The (11-20) facet of wurtzite AlSb (4.4 Å film) was studied in LAK, where its electron affinity equals 3.65 eV. Experimentally, AlSb (cubic, F-43m) has an electron affinity of 3.6 eV.
Within DFT-PBE, Vac_Bi (q = 0) (next to 4 Se and 2 Te) in a sheet of BiSbSeTe2 (20-atom cell, from the pure elements) (remark: doubtful) is found to have a formation energy of 2.74 eV.
Vac_Pt (q = 0) in orthorhombic PtSi (Pnma) (32-atom cell, Pt-rich) was studied in DFT-r2SCAN (remark: doubtful: it includes the strain energy of another functional's geometry), where its formation energy equals 1.72 eV.
Within DFT-r2SCAN, the (001) facet of face-centered cubic Pd (13.7 Å film) is found to have a mean distance to the nearest neighbour of 2.753 Å, a distance between the film's outermost nuclei of 11.66 Å and a shortest distance between two atoms of 2.748 Å.
Within HSE03, Sb_As (site 2 of 2) in Al3As2Ga3P4 (Pmm2) (1 in 4) is found to have a calculated widest gap near the Fermi level of 1.604 eV and a calculated gap between filled and empty levels of 1.604 eV.
Br_i (q = 0) in matlockite-type BaBrF (24-atom cell, from the pure elements) was studied in DFT (LDA) (remark: doubtful: it includes the strain energy of another functional's geometry), where its formation energy equals 1.72 eV.
PbSbAsO6 (P-31c) was studied in DFT-PBEsol, where its density equals 6.739 g/cm³, its mean distance to the nearest neighbour equals 1.957 Å, its lattice constant a equals 5.130 Å, its lattice constant c equals 10.81 Å, its mean distance from As to its 6 nearest neighbours equals 1.868 Å and its mean distance from Sb to its 6 nearest neighbours equals 1.995 Å.
The (11-20) facet of F3In (R-3c) (10.8 Å film) was studied in r2SCAN+D4, where its electron affinity equals 6.33 eV.
Within DFT-PBEsol, W_Re in B4ReTh (Cmmm) (1 in 4) is found to have a substitution energy of 0.17 eV.
PtS6Se2Sn3 (R-3m) was studied in PET-OMat-S (machine-learned potential), where its bulk modulus equals 39 GPa.
Bi_Ge (site 1 of 2) in GeN4SiSn (Pm) (1 in 4) was studied in PET-OMat-S (machine-learned potential), where its substitution energy equals 3.97 eV.
Within PBE+SOC, the (100) facet of AsNbSi (P4/nmm) (8.8 Å film) is found to have a density of states within about 0.2 eV of the Fermi level of 0.507 states/eV per atom.
Sn_Ge (q = 0) (site 2 of 4) in Ge4SeSnTe4 (Cm) (30-atom cell, from the pure elements) was studied in DFT (LDA) (remark: doubtful: it includes the strain energy of another functional's geometry), where its formation energy equals -0.35 eV.
Within HSE06@PBE, the (110) facet of zinc blende AsGa (14.2 Å film) is found to have an electron affinity of 3.90 eV. Experimentally, it has an electron affinity of 4.07 eV (single crystal, (110) face, photoelectric threshold minus gap).
Within PBE+D3(BJ), TiMo2NbS8 (P3m1) is found to have a density of states within about 0.4 eV of the Fermi level of 0.303 states/eV per atom.
The (11-20) facet of KLiNb2Se4 (P-3m1) (7.0 Å film) was studied in DFT-PBE (remark: doubtful: it includes the strain energy of another functional's geometry), where its surface energy equals 0.92 J/m2.
Within DFT-PBEsol, O6Pb2SnTi (P4mm) is found to have a lattice constant a of 5.615 Å and a lattice constant c of 4.176 Å.
The (10-10) facet of α-CTa2 (P-3m1) (8.0 Å film) was studied in DFT (LDA), where its density of states within about 0.2 eV of the Fermi level equals 0.803 states/eV per atom.
Within DFT (LDA), the (110) facet of Ga2LiRu (Fm-3m) (10.7 Å film) is found to have a work function of 4.45 eV.
Te_Se (q = 0) in Al2SeTe (R3m) (28-atom cell) was studied in HSE06@PBE, where its calculated widest gap near the Fermi level equals 1.307 eV and its calculated gap between filled and empty levels equals 1.307 eV.
Within DFT-PBEsol, the (111) surface of fluorite-type PtAl2 (Fm-3m) (6.8 Å film) is found to have a density of states within about 0.2 eV of the Fermi level of 0.464 states/eV per atom.
Within r2SCAN+rVV10, the (100) facet of AsSiTa (P4/nmm) (5.2 Å film) is found to have a calculated band gap of 0.00 eV.
Within DFT-r2SCAN, the (10-10) facet of GeMo (P6/mmm) (15.6 Å film) (remark: doubtful: it includes the strain energy of another functional's geometry) is found to have a surface energy of 1.82 J/m2.
Within DFT-r2SCAN, Bi2Nb3Ti3 (R32) (remark: doubtful: it includes the strain energy of another functional's geometry) is found to have a formation energy of -0.11 eV/atom.